Computed values

## MgPb$_2$S$_2$Se (No. 164), neutral Pb-on-S antisite (Pb$_\text{S}$), 24-atom cell
DFT (LDA) results
remark: doubtful: the moment doesn't fit the electron count, so bands are partly filled on this k-mesh
total spin magnetic moment of the cell: 1.611 μB
largest local magnetic moment (spin contribution): 0.773 μB

## NiS6F2 (C2/m), Pd substituting for Ni, 1 in 4
rVV10 results
remark: not the ground state; doubtful: the moment doesn't fit the electron count, so bands are partly filled on this k-mesh
total spin magnetic moment of the cell: 6.793 μB
largest local magnetic moment (spin contribution): 1.546 μB

## Sn$_3$Sb$_4$ (No. 215), neutral Sn-site vacancy (V$_\text{Sn}$), 28-atom cell
Hartree-Fock results
remark: doubtful: the moment doesn't fit the electron count, so bands are partly filled on this k-mesh
total spin magnetic moment of the cell: 1 μB
largest local magnetic moment (spin contribution): 0.156 μB

## ZrV2O7 (Pa-3), La substituting for Zr, 1 in 4
DFT-r2SCAN results
total spin magnetic moment of the cell: 1 μB
largest local magnetic moment (spin contribution): 0.053 μB

## La6UO12 (R-3), neutral H interstitial, 38-atom cell
DFT-r2SCAN results
total spin magnetic moment of the cell: 1 μB
largest local magnetic moment (spin contribution): 0.886 μB

## Fe2MnSnN (P4/mmm), Ga substituting for Sn, 12.5% Ga
LDA+SOC results
total spin magnetic moment of the cell: 6.701 μB
largest local magnetic moment (spin contribution): 0.768 μB
magnitude of the largest atomic orbital magnetic moment: 0.031 μB

## CuMn$_2$S$_4$ (No. 227), N at the S position (N$_\text{S}$), 12.5% N
DFT-HSE06 results
total spin magnetic moment of the cell: 13 μB
largest local magnetic moment (spin contribution): 3.539 μB

## SrLa$_2$O$_4$ (No. 227), P at the O position (P$_\text{O}$), 1 in 16
PBEsol+SOC results
total spin magnetic moment of the cell: 0.998 μB
largest local magnetic moment (spin contribution): 0.307 μB
magnitude of the largest atomic orbital magnetic moment: 0.007 μB

## BiSbOS2 (P4/nmm), P substituting for S (1-fold site), 25% P
DFT (LDA) results
remark: doubtful
total spin magnetic moment of the cell: 0.002 μB
largest local magnetic moment (spin contribution): 0.001 μB

## Na2Li2ZrO4 (C2/m), neutral Li interstitial, 27-atom cell
SCAN+rVV10 results
total spin magnetic moment of the cell: 1 μB
largest local magnetic moment (spin contribution): 0.041 μB

## yttrium scandate (YScO$_3$) (No. 62), Fe at the Sc position (Fe$_\text{Sc}$), 25% Fe
DFT-PBEsol results
remark: doubtful: two programs disagree under PBEsol
total spin magnetic moment of the cell: 5 μB
largest local magnetic moment (spin contribution): 3.882 μB

## GaAlN$_2$ (No. 129), neutral Al-site vacancy (V$_\text{Al}$), 32-atom cell
SCAN+rVV10 results
total spin magnetic moment of the cell: 2.985 μB
largest local magnetic moment (spin contribution): 0.438 μB